According to DFT-PBEsol, Mo₃Co in Pm3̄n, No. 223 has a net magnetization of 0.3 μ_B/atom.
At the r2SCAN-L level, Fe₆BSiGe in P6̄, No. 174 shows a net magnetization of 1.4 μ_B/atom.
According to DFT-HSE06, Gd₅ScTeO₁₂ in P1, No. 1 has a net magnetization of 1.8 μ_B/atom.
At the DFT-PBEsol level, Co₂GeS₄ in I4̄2m, No. 121 shows a net magnetization of 0.0 μ_B/atom.